DFT results

Crystal	Symmetry	Case	Method	Remark	Result
WMo3C4	P63/mmc	-1.2% biaxial strain in the (0001) plane	DFT (r2SCAN)	-	density of states within about 0.4 eV of the Fermi energy 0.311 states/eV per atom; total energy per atom referenced to zero strain 6.482 meV per atom; average in-plane stress (σxx + σyy)/2 (tensile > 0) -8.549 GPa
TiVW2N2	C222_1, No. 20	under biaxial strain of -3% in the (001) plane	WC	-	density of states within about 0.4 eV of the Fermi energy 0.419 states/eV per atom
Fe3Ir6GeSi2	P-3m1	-	DFT-PBEsol	doubtful	density of states within about 0.4 eV of the Fermi energy 0.886 states/eV per atom
TiV2NbO8	Pmmm, No. 47	under an applied pressure of 5 GPa	AM05+U	-	density of states within about 0.4 eV of the Fermi energy 0.203 states/eV per atom; degree of spin polarisation around EF 74.89 %; largest local spin magnetic moment μ_spin 1.387 μ_B
Pt8In2As	P4/mmm	-	DFT-PBE	-	density of states within about 0.4 eV of the Fermi energy 0.407 states/eV per atom
RhCo	P4/mmm, No. 123	-	DFT-PBE	-	density of states within about 0.4 eV of the Fermi energy 1.546 states/eV per atom; degree of spin polarisation around EF -7.74 %; largest local spin magnetic moment μ_spin 1.367 μ_B
W2Re2S3Se5	P3m1	-	DFT-PBE	-	density of states within about 0.4 eV of the Fermi energy 0.447 states/eV per atom
CaCdZn10	P6/mmm, No. 191	+2.4% [11-20] uniaxial strain	DFT (LDA)	-	density of states within about 0.4 eV of the Fermi energy 0.331 states/eV per atom
VSn3S4Se4	P-3m1, No. 164	uniaxially strained by -3% along [1-100], zero transverse strain	PBE+D3(BJ)	-	density of states within about 0.4 eV of the Fermi energy 0.242 states/eV per atom; degree of spin polarisation around EF 60.62 %; largest local spin magnetic moment μ_spin 1.224 μ_B; total energy per atom referenced to zero strain 7.763 meV per atom; stress along the uniaxial loading direction (positive for tension) -3.729 GPa
GeSi3C3Sn	Pm, No. 6	+0.75% [001] uniaxial strain	TPSS	-	density of states within about 0.4 eV of the Fermi energy 0.089 states/eV per atom
Hf5SnN6	C2/m, No. 12	-	DFT (r2SCAN)	-	density of states within about 0.4 eV of the Fermi energy 0.268 states/eV per atom
TiIrSi	Pnma, No. 62	+3.6% [010] uniaxial strain	DFT-PBEsol	-	density of states within about 0.4 eV of the Fermi energy 0.658 states/eV per atom; total energy per atom referenced to zero strain 13.21 meV per atom; stress along the uniaxial loading direction (positive for tension) 8.397 GPa
Au2In3Sn	R-3m, No. 166	ordered, space group R-3m, 25% unlike pairs	DFT-PBEsol	-	density of states within about 0.4 eV of the Fermi energy 0.346 states/eV per atom; energy per atom referenced to the R3m atomic arrangement 3.437 meV per atom
PtCo9Al2	P-3m1, No. 164	under an applied pressure of 2.5 GPa	DFT-PBEsol	-	density of states within about 0.4 eV of the Fermi energy 1.133 states/eV per atom; degree of spin polarisation around EF -61.86 %; largest local spin magnetic moment μ_spin 1.769 μ_B
HoPtBi	P4_2/mmc, No. 131	-	WC	doubtful: the average over energy may be far from the value at the Fermi level itself, and can even change the other way	density of states within about 0.4 eV of the Fermi energy 3.596 states/eV per atom
Mo3ReS8	P-6m2, No. 187	under an applied pressure of 1.5 GPa	PBE+D3(BJ)	-	density of states within about 0.4 eV of the Fermi energy 0.248 states/eV per atom
RuNiAl2	Cmmm, No. 65	ordered, space group P4/mmm, 67% unlike pairs	TPSS	-	density of states within about 0.4 eV of the Fermi energy 0.257 states/eV per atom; energy per atom referenced to the Cmmm atomic arrangement -10.44 meV per atom
TiMo2TaS8	Pmm2, No. 25	-	r2SCAN+rVV10	-	density of states within about 0.4 eV of the Fermi energy 0.445 states/eV per atom
InAgO	Cmme, No. 67	-	DFT-PBEsol	doubtful: the average over energy may be far from the value at the Fermi level itself, and can even change the other way	density of states within about 0.4 eV of the Fermi energy 0.130 states/eV per atom
CsKOs4O12	I-4m2, No. 119	-	DFT-PBE	-	density of states within about 0.4 eV of the Fermi energy 0.532 states/eV per atom
BaSr2Nb3O9	P4/mmm	-	DFT-PBEsol	doubtful	density of states within about 0.4 eV of the Fermi energy 0.233 states/eV per atom
Mg10TlCd	C2, No. 5	-	DFT-PBE	-	density of states within about 0.4 eV of the Fermi energy 0.391 states/eV per atom
NbW2MoS8	P3m1, No. 156	under biaxial strain of -1% in the (0001) plane	r2SCAN+D3(BJ)	-	density of states within about 0.4 eV of the Fermi energy 0.194 states/eV per atom; total energy per atom referenced to zero strain 3.478 meV per atom; average in-plane stress (σxx + σyy)/2 (tensile > 0) -2.973 GPa
Ni7Al2Sn2	P-6m2	-	revTPSS	-	density of states within about 0.4 eV of the Fermi energy 0.594 states/eV per atom
ordered Ta0.25Nb0.75O2	P2/m, No. 10	-	DFT-PBE	-	density of states within about 0.4 eV of the Fermi energy 0.437 states/eV per atom
ordered SnSe1.25Te0.75	Pm, No. 6	-	rev-vdW-DF2	-	density of states within about 0.4 eV of the Fermi energy 0.339 states/eV per atom
MgGeFe4O8	F-43m, No. 216	magnetic ordering: ferromagnetic	DFT (r2SCAN)	-	density of states within about 0.4 eV of the Fermi energy 0.392 states/eV per atom; degree of spin polarisation around EF -99.93 %; largest local spin magnetic moment μ_spin 3.912 μ_B
CoNiSi4	C2/m, No. 12	+3% [001] uniaxial strain	DFT-PBE	-	density of states within about 0.4 eV of the Fermi energy 0.203 states/eV per atom; total energy per atom referenced to zero strain 6.543 meV per atom; stress along the uniaxial loading direction (positive for tension) 5.454 GPa
HfNbTi2O8	Pmmm	-	TPSS	-	density of states within about 0.4 eV of the Fermi energy 0.393 states/eV per atom
NbWMo2Se8	Pmm2, No. 25	under biaxial strain of -1.6% in the (010) plane	optB88-vdW	doubtful	density of states within about 0.4 eV of the Fermi energy 0.278 states/eV per atom
TiTaNbCo9	P4mm, No. 99	under biaxial strain of +1% in the (001) plane	DFT-PBEsol	-	density of states within about 0.4 eV of the Fermi energy 1.191 states/eV per atom
TiNb2N3	C2/m	-3.6% biaxial strain in the (001) plane	DFT-PBE	-	density of states within about 0.4 eV of the Fermi energy 0.435 states/eV per atom; total energy per atom referenced to zero strain 39.51 meV per atom; average in-plane stress (σxx + σyy)/2 (tensile > 0) -17.46 GPa